Relaxed structures from a DFT study of a free-standing (001) film of 6 cation layers cut from monoclinic (P21/c) Hf0.5Zr0.5O2; Hf and Zr in alternate planes, 2×1 cell, bare, doped with 1 Ti for Hf per 53 Å² cell

They can include metastable forms, forms that only their symmetry keeps from distorting, and reference structures, such as a clean host or a free molecule. Many lattices were held, and may come from another functional. Learned potentials proposed many of the starting structures, and made any amorphous part.

A film (11 Hf, 48 O, 1 Ti and 12 Zr atoms), relaxed in r2SCAN+rVV10:
72
Lattice="10.2174 0 0 0 5.2076 0 0 0 29.3" pbc="T T F"
O 9.216 1.472 7.024
O 6.876 4.34 7.066
O 4.013 4.418 7.114
O 1.082 4.087 7.248
Zr 5.477 3.4 8.015
Hf 8.031 0.359 8.072
Zr 0.105 2.683 8.155
Hf 2.551 4.857 8.356
O 6.687 1.754 8.628
O 1.64 1.486 8.69
O 8.944 3.984 9.17
O 3.876 3.594 9.486
O 3.835 0.944 9.631
O 9.092 1.352 9.698
O 6.335 4.078 9.805
O 1.256 3.834 9.906
Hf 2.609 2.308 10.539
Hf 7.578 2.503 10.489
Zr 9.953 5.001 10.882
Zr 4.802 4.975 10.952
O 1.253 1.068 11.4
O 6.353 1.173 11.361
O 8.367 3.915 11.825
O 3.24 3.859 11.966
O 3.669 1.3 12.223
O 8.769 1.33 12.221
O 5.709 4.143 12.684
O 0.535 4.178 12.683
Hf 7.257 0.251 13.143
Hf 2.128 0.207 13.173
Zr 9.489 2.81 13.535
Zr 4.374 2.823 13.571
O 0.885 1.587 13.996
O 5.981 1.569 14
O 2.805 3.938 14.548
O 7.934 3.945 14.479
O 3.245 1.285 14.843
O 8.349 1.29 14.83
O 0.083 3.582 15.382
O 5.196 3.6 15.38
Hf 1.704 2.385 15.804
Hf 6.81 2.377 15.792
Zr 3.946 4.991 16.204
Zr 9.062 4.99 16.168
O 0.479 0.99 16.61
O 5.568 1.012 16.633
O 2.393 3.872 17.148
O 7.505 3.878 17.102
O 2.82 1.32 17.517
O 7.922 1.321 17.481
O 4.767 4.228 18.037
O 9.869 4.246 18.016
Hf 1.266 0.228 18.456
Hf 6.387 0.229 18.461
Zr 3.534 2.827 18.83
Zr 8.635 2.832 18.781
O 0.063 1.656 19.235
O 5.162 1.619 19.291
O 7.149 3.938 19.674
O 2.047 3.97 19.718
O 7.489 1.221 20.228
O 2.33 1.275 20.282
O 9.509 3.677 20.623
O 4.45 3.659 20.67
Hf 0.722 2.37 21.143
Zr 5.948 2.382 21.162
Ti 8.316 4.934 21.262
Zr 3.15 4.927 21.418
O 9.705 0.955 21.882
O 4.727 1.062 21.99
O 7.199 3.901 22.199
O 1.905 3.633 22.276

A film (11 Hf, 48 O, 1 Ti and 12 Zr atoms), relaxed in r2SCAN+rVV10:
72
Lattice="10.2174 0 0 0 5.2076 0 0 0 29.3" pbc="T T F"
O 9.227 1.468 7.017
O 6.887 4.334 7.061
O 4.024 4.412 7.109
O 1.092 4.084 7.242
Zr 5.487 3.394 8.009
Hf 8.042 0.354 8.065
Zr 0.115 2.679 8.148
Hf 2.562 4.853 8.351
O 6.698 1.748 8.621
O 1.65 1.482 8.686
O 8.954 3.978 9.164
O 3.886 3.589 9.481
O 3.845 0.939 9.626
O 9.103 1.345 9.692
O 6.345 4.07 9.8
O 1.267 3.829 9.901
Hf 2.619 2.302 10.534
Hf 7.589 2.497 10.483
Zr 4.813 4.97 10.946
Zr 9.963 4.995 10.877
O 1.262 1.063 11.398
O 6.365 1.165 11.352
O 8.377 3.909 11.819
O 3.25 3.854 11.963
O 3.679 1.295 12.218
O 8.78 1.324 12.215
O 5.717 4.142 12.68
O 0.545 4.17 12.68
Hf 7.268 0.246 13.138
Hf 2.138 0.201 13.169
Zr 9.5 2.802 13.531
Zr 4.385 2.818 13.566
O 0.892 1.577 13.998
O 5.999 1.575 13.984
O 2.813 3.933 14.546
O 7.944 3.935 14.474
O 3.254 1.281 14.838
O 8.363 1.277 14.826
O 0.092 3.575 15.383
O 5.207 3.597 15.374
Hf 1.712 2.377 15.804
Hf 6.83 2.382 15.779
Zr 3.953 4.985 16.196
Zr 9.074 4.981 16.175
O 0.487 0.985 16.621
O 5.581 1.013 16.603
O 2.4 3.864 17.145
O 7.519 3.874 17.099
O 2.826 1.31 17.513
O 7.943 1.33 17.476
O 4.778 4.236 18.03
O 9.887 4.231 18.033
Hf 6.389 0.262 18.433
Hf 1.277 0.221 18.461
Zr 3.561 2.817 18.815
Zr 8.634 2.83 18.807
O 0.069 1.636 19.264
O 5.158 1.618 19.257
O 2.083 3.97 19.725
O 7.196 4.032 19.656
O 7.443 1.318 20.217
O 2.367 1.256 20.309
O 4.475 3.575 20.671
O 9.512 3.651 20.677
Ti 5.876 2.318 21.088
Hf 0.746 2.343 21.162
Zr 3.191 4.864 21.39
Zr 8.167 4.912 21.377
O 4.936 1.039 21.905
O 9.77 0.988 21.968
O 6.932 3.479 22.148
O 1.955 3.629 22.283

A film (11 Hf, 48 O, 1 Ti and 12 Zr atoms), relaxed in r2SCAN+rVV10:
72
Lattice="10.2174 0 0 0 5.2076 0 0 0 29.3" pbc="T T F"
O 9.245 1.5 6.985
O 6.912 4.375 7.012
O 4.044 4.442 7.055
O 1.116 4.114 7.197
Hf 8.057 0.389 8.034
Zr 5.511 3.432 7.956
Zr 0.136 2.714 8.108
Hf 2.585 4.888 8.301
O 1.666 1.514 8.649
O 6.719 1.792 8.583
O 8.982 4.017 9.125
O 3.916 3.63 9.433
O 3.872 0.98 9.563
O 9.121 1.386 9.661
O 6.378 4.127 9.74
O 1.297 3.873 9.854
Hf 7.611 2.548 10.442
Hf 2.648 2.341 10.48
Zr 9.992 5.037 10.836
Zr 4.843 5.019 10.891
O 6.393 1.213 11.311
O 1.286 1.112 11.362
O 8.409 3.952 11.778
O 3.282 3.9 11.913
O 3.711 1.336 12.147
O 8.809 1.364 12.192
O 0.58 4.199 12.629
O 5.759 4.172 12.612
Hf 2.17 0.242 13.114
Hf 7.296 0.284 13.099
Zr 9.529 2.849 13.498
Zr 4.422 2.854 13.504
O 6.022 1.601 13.948
O 0.904 1.596 13.977
O 7.977 3.984 14.434
O 2.845 3.966 14.498
O 3.29 1.315 14.736
O 8.38 1.33 14.816
O 5.244 3.633 15.301
O 0.139 3.654 15.331
Hf 1.755 2.421 15.74
Hf 6.838 2.414 15.756
Zr 3.987 5.035 16.132
Zr 9.097 5.023 16.138
O 5.638 1.014 16.576
O 0.449 1.107 16.625
O 2.418 3.94 17.111
O 7.566 3.893 17.061
O 2.869 1.378 17.326
O 7.948 1.316 17.513
O 4.835 4.22 17.916
O 9.934 4.228 17.991
Hf 6.397 0.192 18.409
Hf 1.352 0.288 18.377
Zr 8.798 2.783 18.729
Zr 3.544 2.882 18.785
O 5.157 1.574 19.18
O 0.009 1.51 19.312
O 7.109 3.707 19.594
O 1.936 3.995 19.705
O 2.488 1.368 19.894
O 7.328 0.915 20.425
O 4.347 3.623 20.576
O 9.404 3.505 20.79
Zr 5.645 2.191 21.136
Hf 1.022 2.44 21.052
Ti 7.861 4.442 21.131
Zr 2.864 5.051 21.493
O 1.149 0.776 22.023
O 4.514 0.942 22.059
O 6.857 3.526 22.221
O 2.134 3.433 22.315

A film (11 Hf, 48 O, 1 Ti and 12 Zr atoms), relaxed in r2SCAN+rVV10:
72
Lattice="10.2174 0 0 0 5.2076 0 0 0 29.2" pbc="T T F"
O 9.219 1.483 6.984
O 6.882 4.357 7.016
O 4.019 4.438 7.066
O 1.092 4.096 7.201
Hf 8.03 0.374 8.033
Zr 5.482 3.418 7.964
Zr 0.11 2.696 8.11
Hf 2.557 4.873 8.31
O 1.642 1.498 8.649
O 6.69 1.775 8.585
O 8.954 4.001 9.122
O 3.887 3.612 9.438
O 3.841 0.963 9.583
O 9.094 1.37 9.66
O 6.347 4.109 9.75
O 1.266 3.852 9.86
Hf 7.583 2.53 10.441
Hf 2.619 2.327 10.494
Zr 9.964 5.021 10.836
Zr 4.812 4.998 10.903
O 6.358 1.204 11.322
O 1.262 1.089 11.359
O 8.383 3.93 11.772
O 3.256 3.88 11.917
O 3.681 1.319 12.177
O 8.779 1.341 12.19
O 0.554 4.19 12.632
O 5.726 4.165 12.63
Hf 2.143 0.223 13.127
Hf 7.256 0.283 13.106
Zr 4.396 2.843 13.526
Zr 9.502 2.833 13.481
O 0.891 1.595 13.958
O 5.998 1.599 13.977
O 7.96 3.979 14.416
O 2.826 3.958 14.498
O 3.263 1.31 14.793
O 8.353 1.331 14.815
O 0.098 3.605 15.326
O 5.223 3.641 15.323
Hf 1.714 2.4 15.751
Hf 6.834 2.434 15.79
Zr 9.078 5.02 16.093
Zr 3.979 5.023 16.156
O 0.495 0.984 16.566
O 5.605 1.051 16.607
O 7.525 3.997 17.016
O 2.41 3.899 17.082
O 2.813 1.332 17.447
O 7.963 1.485 17.535
O 4.806 4.219 17.965
O 9.873 4.169 17.951
Hf 1.269 0.23 18.399
Zr 6.45 0.221 18.44
Zr 3.555 2.833 18.741
Ti 8.766 2.908 18.693
O 10.164 1.613 19.141
O 5.1 1.561 19.24
O 7.288 3.784 19.541
O 2.027 3.919 19.632
O 2.288 1.208 20.149
O 7.305 1.044 20.327
O 9.558 3.591 20.479
O 4.43 3.627 20.592
Hf 0.748 2.304 21.055
Hf 5.816 2.251 21.128
Zr 8.272 4.799 21.348
Zr 3.101 4.865 21.351
O 9.835 0.913 21.9
O 4.583 0.969 21.998
O 1.886 3.55 22.216
O 7.018 3.521 22.202

A film (11 Hf, 48 O, 1 Ti and 12 Zr atoms), relaxed in r2SCAN+rVV10:
72
Lattice="10.2174 0 0 0 5.2076 0 0 0 29.2" pbc="T T F"
O 9.211 1.426 6.985
O 6.872 4.293 7.027
O 4.01 4.371 7.075
O 1.078 4.044 7.21
Hf 8.026 0.312 8.033
Zr 5.472 3.351 7.975
Zr 0.102 2.637 8.115
Hf 2.548 4.813 8.316
O 6.685 1.709 8.59
O 1.638 1.443 8.65
O 8.941 3.937 9.131
O 3.875 3.553 9.447
O 3.832 0.903 9.592
O 9.09 1.306 9.659
O 6.334 4.035 9.764
O 1.255 3.791 9.867
Hf 7.579 2.462 10.449
Hf 2.608 2.266 10.502
Zr 9.952 4.957 10.842
Zr 4.802 4.935 10.91
O 6.354 1.131 11.32
O 1.252 1.024 11.361
O 8.368 3.871 11.786
O 3.242 3.819 11.926
O 3.668 1.259 12.189
O 8.77 1.286 12.183
O 0.537 4.13 12.644
O 5.711 4.103 12.64
Hf 2.129 0.162 13.135
Hf 7.253 0.212 13.101
Zr 4.376 2.787 13.534
Zr 9.495 2.764 13.497
O 0.879 1.53 13.963
O 5.989 1.541 13.956
O 7.936 3.905 14.44
O 2.802 3.896 14.505
O 3.249 1.247 14.818
O 8.348 1.248 14.795
O 5.207 3.579 15.334
O 0.081 3.53 15.35
Hf 6.814 2.352 15.749
Hf 1.713 2.331 15.773
Zr 9.061 4.947 16.119
Zr 3.93 4.944 16.186
O 0.466 0.942 16.575
O 5.57 0.991 16.581
O 2.428 3.77 17.081
O 7.552 3.829 17.078
O 2.734 1.236 17.536
O 7.941 1.294 17.457
O 4.786 4.209 17.982
O 9.94 4.235 17.979
Ti 1.147 0.26 18.325
Hf 6.344 0.26 18.411
Zr 8.656 2.825 18.749
Zr 3.456 2.858 18.802
O 0.18 1.578 19.193
O 5.144 1.656 19.219
O 7.19 4.003 19.631
O 2.082 4.307 19.563
O 7.516 1.349 20.169
O 2.506 1.615 20.395
O 9.564 3.676 20.543
O 4.45 3.749 20.58
Hf 5.938 2.49 21.071
Hf 0.828 2.486 21.162
Zr 8.335 5.011 21.329
Zr 3.232 5.114 21.321
O 4.849 1.097 21.955
O 9.869 1.093 21.956
O 7.11 3.737 22.215
O 1.934 3.861 22.193

A film (11 Hf, 48 O, 1 Ti and 12 Zr atoms), relaxed in r2SCAN+rVV10:
72
Lattice="10.2174 0 0 0 5.2076 0 0 0 29.2" pbc="T T F"
O 9.201 1.502 6.984
O 6.866 4.381 7.013
O 4.002 4.457 7.06
O 1.076 4.116 7.194
Hf 8.013 0.394 8.034
Zr 5.465 3.439 7.959
Zr 0.095 2.717 8.106
Hf 2.54 4.891 8.305
O 1.627 1.517 8.642
O 6.673 1.798 8.581
O 8.938 4.019 9.119
O 3.872 3.631 9.433
O 3.826 0.982 9.579
O 9.076 1.387 9.664
O 6.333 4.136 9.745
O 1.25 3.867 9.85
Hf 7.567 2.554 10.436
Hf 2.6 2.345 10.487
Zr 9.946 5.032 10.837
Zr 4.8 5.022 10.899
O 6.337 1.239 11.323
O 1.255 1.091 11.351
O 8.358 3.951 11.768
O 3.243 3.894 11.908
O 3.664 1.335 12.172
O 8.774 1.357 12.206
O 0.544 4.182 12.618
O 5.702 4.198 12.642
Hf 2.124 0.225 13.115
Hf 7.255 0.308 13.108
Zr 4.386 2.85 13.508
Zr 9.472 2.858 13.509
O 0.859 1.58 13.95
O 5.972 1.614 13.977
O 7.985 4.066 14.395
O 2.845 3.954 14.494
O 3.246 1.292 14.783
O 8.251 1.4 14.872
O 0.105 3.606 15.315
O 5.257 3.573 15.341
Ti 6.692 2.318 15.717
Hf 1.67 2.353 15.743
Zr 3.946 4.974 16.126
Zr 8.988 4.96 16.12
O 5.643 1.042 16.536
O 0.45 0.964 16.554
O 7.495 3.638 16.966
O 2.411 3.838 17.066
O 2.821 1.275 17.43
O 7.98 1.103 17.546
O 9.869 4.147 17.926
O 4.763 4.228 17.936
Hf 1.247 0.169 18.365
Hf 6.374 0.186 18.434
Zr 8.643 2.733 18.703
Zr 3.53 2.795 18.737
O 0.055 1.551 19.207
O 5.165 1.599 19.195
O 2.04 3.924 19.638
O 7.17 3.906 19.611
O 7.46 1.232 20.221
O 2.39 1.255 20.171
O 9.557 3.602 20.546
O 4.458 3.654 20.549
Hf 0.823 2.364 21.071
Hf 5.92 2.377 21.087
Zr 3.195 4.93 21.341
Zr 8.33 4.909 21.335
O 4.739 1.013 21.932
O 9.886 0.977 21.926
O 1.973 3.62 22.216
O 7.076 3.635 22.215

A film (11 Hf, 48 O, 1 Ti and 12 Zr atoms), relaxed in r2SCAN+rVV10:
72
Lattice="10.2174 0 0 0 5.2076 0 0 0 29.2" pbc="T T F"
O 9.156 1.403 7.027
O 6.84 4.373 6.978
O 3.991 4.45 7.054
O 1.119 3.973 7.191
Zr 5.457 3.422 7.937
Hf 7.928 0.347 8.096
Zr 0.066 2.626 8.103
Hf 2.532 4.817 8.308
O 6.656 1.824 8.621
O 1.542 1.387 8.714
O 8.945 3.966 9.071
O 3.866 3.575 9.439
O 3.801 0.94 9.566
O 9.034 1.357 9.722
O 6.333 4.214 9.664
O 1.232 3.78 9.862
Hf 2.595 2.287 10.498
Hf 7.57 2.617 10.476
Zr 9.982 4.996 10.758
Zr 4.815 5.023 10.893
O 6.324 1.269 11.31
O 1.252 1.022 11.387
O 8.272 4.25 11.591
O 3.212 3.884 11.912
O 3.647 1.307 12.169
O 8.716 1.734 12.272
O 5.724 4.155 12.587
O 0.418 4.129 12.687
Hf 2.108 0.186 13.126
Zr 7.336 0.319 13.062
Zr 4.404 2.839 13.484
Ti 9.61 2.831 13.582
O 0.824 1.611 13.92
O 5.967 1.562 13.947
O 8.044 3.883 14.348
O 2.807 3.906 14.482
O 3.21 1.249 14.751
O 8.368 1.254 14.794
O 0.093 3.532 15.329
O 5.23 3.617 15.284
Hf 1.723 2.364 15.745
Hf 6.842 2.369 15.702
Zr 3.967 4.98 16.125
Zr 9.072 4.963 16.089
O 0.505 0.946 16.526
O 5.583 1.017 16.551
O 7.515 3.871 17.023
O 2.414 3.854 17.074
O 2.834 1.307 17.432
O 7.944 1.314 17.424
O 4.789 4.222 17.946
O 9.886 4.22 17.95
Hf 1.277 0.213 18.38
Hf 6.395 0.233 18.373
Zr 3.548 2.818 18.745
Zr 8.655 2.817 18.732
O 0.078 1.624 19.179
O 5.179 1.616 19.196
O 2.059 3.963 19.647
O 7.171 3.97 19.627
O 2.401 1.289 20.178
O 7.507 1.293 20.171
O 4.465 3.666 20.564
O 9.571 3.661 20.562
Hf 0.84 2.413 21.069
Hf 5.946 2.41 21.072
Zr 3.219 4.962 21.346
Zr 8.328 4.962 21.334
O 4.782 1.033 21.924
O 9.892 1.03 21.911
O 1.989 3.659 22.222
O 7.097 3.664 22.213

A film (11 Hf, 48 O, 1 Ti and 12 Zr atoms), relaxed in r2SCAN+rVV10:
72
Lattice="10.2174 0 0 0 5.2076 0 0 0 29.2" pbc="T T F"
O 9.202 1.435 6.996
O 6.86 4.324 6.982
O 3.986 4.42 7.042
O 1.075 4.046 7.192
Zr 5.445 3.396 7.917
Hf 8 0.325 8.026
Zr 0.092 2.657 8.112
Hf 2.53 4.834 8.307
O 6.639 1.735 8.539
O 1.626 1.458 8.645
O 8.931 3.957 9.095
O 3.872 3.569 9.417
O 3.822 0.919 9.579
O 9.038 1.311 9.691
O 6.335 4.097 9.704
O 1.25 3.811 9.851
Hf 7.515 2.487 10.383
Hf 2.6 2.288 10.482
Zr 9.92 4.941 10.855
Zr 4.824 4.981 10.892
O 1.22 1.056 11.344
O 6.338 1.179 11.329
O 8.45 3.697 11.729
O 3.294 3.849 11.906
O 3.662 1.295 12.159
O 8.703 1.088 12.314
O 0.565 4.129 12.619
O 5.785 4.186 12.633
Hf 2.105 0.208 13.102
Ti 7.179 0.295 13.118
Zr 4.396 2.831 13.485
Zr 9.436 2.786 13.462
O 6.054 1.533 13.906
O 0.873 1.582 13.933
O 7.919 4.098 14.348
O 2.824 3.945 14.465
O 3.26 1.306 14.758
O 8.38 1.426 14.85
O 0.07 3.613 15.282
O 5.198 3.588 15.285
Hf 1.697 2.408 15.71
Hf 6.817 2.409 15.759
Zr 3.949 5.003 16.116
Zr 9.066 5.037 16.07
O 0.479 1.024 16.546
O 5.586 1.014 16.538
O 7.521 3.907 17.026
O 2.396 3.89 17.059
O 2.828 1.333 17.421
O 7.916 1.348 17.453
O 4.784 4.232 17.932
O 9.882 4.258 17.929
Hf 1.271 0.248 18.375
Hf 6.382 0.248 18.386
Zr 3.534 2.842 18.735
Zr 8.663 2.856 18.728
O 0.063 1.645 19.191
O 5.162 1.634 19.192
O 2.052 3.991 19.638
O 7.165 3.983 19.627
O 2.388 1.315 20.174
O 7.487 1.304 20.187
O 4.459 3.694 20.553
O 9.569 3.694 20.558
Hf 0.828 2.434 21.073
Hf 5.933 2.431 21.072
Zr 3.209 4.984 21.338
Zr 8.318 4.984 21.341
O 4.764 1.059 21.923
O 9.879 1.057 21.921
O 1.981 3.683 22.218
O 7.085 3.684 22.214
